DFT results

Compound  Functional  Remark  Activation energy for diffusion along [1-10] (including any defect formation energy) [eV]  Activation energy for diffusion along [33-2] (including any defect formation energy) [eV]  Activation energy difference relative to bulk diffusion, along the easiest direction [eV]  Effective boundary activation energy with segregation, Qgb + E_seg, minus the bulk activation energy (lowest-Q direction) [eV]
boundary diffusion of Ti in fcc Rh along the Σ11 (113)[1-10] symmetric tilt boundary  DFT (PBEsol)  the same calculation in r2SCAN missed its lab check  2.56  3.56  -1.51  -1.57